DFT results

| Formula | Symmetry | System | Functional | Result |
|---|---|---|---|---|
| YGd3O | Pm-3m, #221 | under 0.5 GPa | HSE12s | electronic density of states near the Fermi level (within about 0.2 eV) 0.558 states/eV per atom; near-EF spin polarization 30.61 %; maximum site-projected spin moment 7.303 μB |
| Y5Si | C2/m, #12 | - | PBEsol | electronic density of states near the Fermi level (within about 0.2 eV) 1.313 states/eV per atom |
| NbWGe2 | P-6m2, #187 | - | optB88-vdW | electronic density of states near the Fermi level (within about 0.2 eV) 0.611 states/eV per atom; average Fermi velocity 3.806 10⁵ m/s |
| Pb2Ge3C | Cm, #8 | under 4 GPa | HSE06 | electronic density of states near the Fermi level (within about 0.2 eV) 0.061 states/eV per atom |